DFT results

Calculations on Be1 Cd4 Mg1 S3 Te3 (Cm) with AK13 yield a median energy of the optical transitions of 6.145 eV.